Calculated properties

low quartz (SiO2), N(O)-Cu(i) associate, charge +2, spin 1, about C1 symmetry, nucleus: O with 2 Si at 1.66 to 1.67 Å and 1 Cu at 2.21 Å, 3.33 Å from the atom with the most spin by HSE06 => ¹⁷O isotropic hyperfine coupling constant -15.4 MHz, A_dip(¹⁷O) (A∥ = A_iso + 2A_dip) -4.87 MHz, ¹⁷O quadrupolar coupling constant CQ 4.79 MHz, asymmetry of the EFG tensor 0.83, N↑ − N↓ in the atom's Voronoi cell 0.049 electrons, s-projected spin magnetization within the atom's PAW sphere 0.004 electrons
InGaZnO4 (space group P2/m), point defect Au(Ga), Ga and Zn ordered in rows, charge +1, spin 1/2, about Cs symmetry, nucleus: O with 1 Ga at 1.85 Å, 1 Au at 1.99 Å and 1 Zn at 2.04 Å, 3.42 Å from the atom with the most spin, mean of 2 alike by DD-PBE0 on HSE06 geometries => ¹⁷O isotropic hyperfine coupling constant -3.00 MHz, A_dip(¹⁷O) (A∥ = A_iso + 2A_dip) -9.70 MHz, N↑ − N↓ in the atom's Voronoi cell 0.051 electrons
rutile GeO2 (space group P42/mnm), point defect N(O), charge +2, spin 1/2, about C1 symmetry, nucleus: O with 3 Ge at 1.86 to 1.90 Å, 2.49 Å from the atom with the most spin by PBEsol on HSE06 geometries (remark: this charge is never the stable one) => ¹⁷O isotropic hyperfine coupling constant -1.68 MHz, A_dip(¹⁷O) (A∥ = A_iso + 2A_dip) -3.84 MHz, ¹⁷O quadrupolar coupling constant CQ 7.38 MHz, N↑ − N↓ in the atom's Voronoi cell 0.020 electrons
ferroelectric orthorhombic HfO2, H(i)-H(i) associate, charge +1, spin 1/2, about C1 symmetry, nucleus: O with 4 Hf at 2.12 to 2.21 Å, 2.55 Å from the atom with the most spin by HSE06 (remark: this charge is never the stable one; the electron may be partly the host's own) => ¹⁷O isotropic hyperfine coupling constant -15.2 MHz, A_dip(¹⁷O) (A∥ = A_iso + 2A_dip) -4.14 MHz, ¹⁷O quadrupolar coupling constant CQ -1.38 MHz, asymmetry of the EFG tensor 0.66, N↑ − N↓ in the atom's Voronoi cell 0.039 electrons, s-projected spin magnetization within the atom's PAW sphere 0.002 electrons
wurtzite ZnO (space group P63mc), point defect C(O), charge 0, spin 1, about C1 symmetry, nucleus: O with 4 Zn at 1.97 to 2.00 Å, 3.18 Å from the atom with the most spin, mean of 2 alike by DD-PBE0 on HSE06 geometries => ¹⁷O isotropic hyperfine coupling constant -10.4 MHz, A_dip(¹⁷O) (A∥ = A_iso + 2A_dip) -3.57 MHz, N↑ − N↓ in the atom's Voronoi cell 0.042 electrons
α-Al2O3, point defect As(Al), charge -1, spin 1/2, about C3 symmetry, nucleus: O with 3 Al at 1.82 to 1.92 Å and 1 As at 1.98 Å, 1.98 Å from the atom with the most spin, mean of 3 alike by HSE06 => ¹⁷O isotropic hyperfine coupling constant 3.41 MHz, A_dip(¹⁷O) (A∥ = A_iso + 2A_dip) -4.93 MHz, ¹⁷O quadrupolar coupling constant CQ 1.71 MHz, asymmetry of the EFG tensor 0.86, N↑ − N↓ in the atom's Voronoi cell 0.029 electrons, l = 1 component of the spin population in the atom's PAW sphere 0.012 electrons
beta-Ga2O3, point defect V(Ga), charge -2, spin 1/2, on the Ga site with 4 O at a mean 1.84 Å, about Cs symmetry, nucleus: O with 2 Ga at 1.98 Å, with the most spin by r2SCAN on HSE06 geometries (remark: the state is in doubt; in a test radical the isotropic part was over 25% off the all-electron value) => ¹⁷O isotropic hyperfine coupling constant -101 MHz, A_dip(¹⁷O) (A∥ = A_iso + 2A_dip) -131 MHz
sinoite (Si2N2O), point defect O(N), charge 0, spin 1/2, about C1 symmetry, nucleus: O with 2 Si at 1.62 to 1.63 Å, 1.62 Å from the atom with the most spin by PBEsol on HSE06 geometries (remark: this charge is never the stable one) => ¹⁷O isotropic hyperfine coupling constant -34.2 MHz, A_dip(¹⁷O) (A∥ = A_iso + 2A_dip) -14.2 MHz, ¹⁷O quadrupolar coupling constant CQ -4.16 MHz, N↑ − N↓ in the atom's Voronoi cell 0.090 electrons
rutile TiO2 (space group P42/mnm), point defect Mg(Ti), charge -1, spin 1/2, about Cs symmetry, nucleus: O with 3 Ti at 1.94 to 1.98 Å, 2.69 Å from the atom with the most spin, mean of 2 alike by PBEsol on HSE06 geometries (remark: this charge is never the stable one) => ¹⁷O isotropic hyperfine coupling constant -2.63 MHz, A_dip(¹⁷O) (A∥ = A_iso + 2A_dip) -6.17 MHz, ¹⁷O quadrupolar coupling constant CQ 1.08 MHz, N↑ − N↓ in the atom's Voronoi cell 0.038 electrons
monoclinic ZrO2, point defect N(i), charge -2, spin 1/2, about C1 symmetry, nucleus: O with 4 Zr at 2.09 to 2.87 Å, 2.42 Å from the atom with the most spin by DD-PBE0 on HSE06 geometries (remark: this charge is never the stable one) => ¹⁷O isotropic hyperfine coupling constant -1.07 MHz, A_dip(¹⁷O) (A∥ = A_iso + 2A_dip) -2.87 MHz, ¹⁷O quadrupolar coupling constant CQ 1.75 MHz, N↑ − N↓ in the atom's Voronoi cell 0.018 electrons
ordered Hf0.5Zr0.5O2 (space group Pc), point defect Ga(Hf), polar orthorhombic phase, Hf and Zr in alternate (001) planes, charge +1, spin 1, about C1 symmetry, nucleus: O with 1 Hf at 2.02 Å, 1 Zr at 2.12 Å and 1 O at 2.26 Å, 2.86 Å from the atom with the most spin by DD-PBE0 on HSE06 geometries (remark: a lower, rearranged state exists) => ¹⁷O isotropic hyperfine coupling constant -19.6 MHz, A_dip(¹⁷O) (A∥ = A_iso + 2A_dip) -45.9 MHz, ¹⁷O quadrupolar coupling constant CQ -9.87 MHz, N↑ − N↓ in the atom's Voronoi cell 0.578 electrons